Calculations on an Al(100) [Fm-3m]/Ba$_2$ZrO$_4$(001) [I4/mmm] stack with r²SCAN+rVV10 (remark: this method failed a lab check: work of separation) yield a work of separation of 1.02 J/m².

With r²SCAN+rVV10, we obtain for a Si$_3$N$_4$(11-20) [P6$_3$/m]/SnO$_2$(100) [P4$_2$/mnm] stack a work of separation of 2.02 J/m², a shortest distance across of 1.59 Å and an interface dipole of -0.00763 eV.

Calculations on a CdZnTe$_2$(100) [P-4m2] [zincblende (110)]/InGaP$_2$(112) [P-4m2] [zincblende (110)] stack with r²SCAN+rVV10 yield a work of separation of 0.557 J/m², a shortest distance across of 2.27 Å and an interface dipole of -0.413 eV.

With r²SCAN+rVV10, we obtain for a Ta(110) [Im-3m]/Al$_2$O$_3$(01-12) [R-3c] stack, coincidence cell 4 (remark: this method failed a lab check: work of separation) a work of separation of 2.21 J/m².

With r²SCAN+rVV10, we obtain for a Nb(110) [Im-3m]/AlSb(110) [F-43m] stack (remark: this method failed a lab check: work of separation) a work of separation of 2.35 J/m².

Calculations on a Ni$_3$Ge(100) [Pm-3m]/W(100) [Pm-3n] stack with r²SCAN+rVV10 yield a work of separation of 6.46 J/m², a shortest distance across of 2.40 Å and a contact potential of -0.0996 eV.

Calculations on a HfO$_2$(100) [P4$_2$/nmc]/ScNiSb(110) [F-43m] stack with r²SCAN+rVV10 yield a work of separation of 1.88 J/m², a shortest distance across of 2.00 Å and an interface dipole of -2.01 eV.

With r²SCAN+rVV10, we obtain for a Se(10-10) [P3$_1$21]/InSe(0001) [R3m] stack a work of separation of 0.206 J/m², a shortest distance across of 3.35 Å and an interface dipole of 0.000263 eV.

With r²SCAN+rVV10, we obtain for a Mg$_2$GeO$_4$(110) [Fd-3m]/LaScO$_3$(001) [Pnma] stack a work of separation of 2.97 J/m², a shortest distance across of 1.79 Å and an interface dipole of 1.61 eV.

Calculations on a Fm-3m Rb₂PtCl₆ (110)/F-43m GaAs (110) junction with r²SCAN+rVV10 yield a work of separation of 0.350 J/m², a shortest distance across of 2.23 Å and an interface dipole of 1.18 eV.

With r²SCAN+rVV10, we obtain for a Bi$_2$Te$_3$(0001) [R-3m]/Si(110) [Fd-3m] stack, coincidence cell 2 a work of separation of 0.727 J/m², a shortest distance across of 2.51 Å and an interface dipole of 0.182 eV.

With r²SCAN+rVV10, we obtain for a MnIr(112) [P4/mmm]/Cu(100) [Fm-3m] stack, coincidence cell 2 a work of separation of 3.76 J/m², a shortest distance across of 2.48 Å and a contact potential of -0.152 eV.

Calculations on a Mo$_3$Ge(110) [Pm-3n]/ZrS$_3$(001) [P2$_1$/m] stack with r²SCAN+rVV10 (remark: this method failed a lab check: work of separation) yield a work of separation of 2.52 J/m².

Calculations on a MoO$_2$(100) [P4$_2$/mnm]/MgWO$_4$(010) [P2/c] stack with r²SCAN+rVV10 (remark: this method failed a lab check: work of separation) yield a work of separation of 0.902 J/m².

Calculations on a Tm(10-10) [P6$_3$/mmc]/LaCuO$_2$(01-12) [R-3m] stack with r²SCAN+rVV10 (remark: this method failed a lab check: work of separation) yield a work of separation of 2.44 J/m².

Calculations on P213 RuSi(110) on Pbam PbZrO3(100) with r²SCAN+rVV10 yield a work of separation of 1.34 J/m², a shortest distance across of 1.61 Å and an interface dipole of 1.21 eV.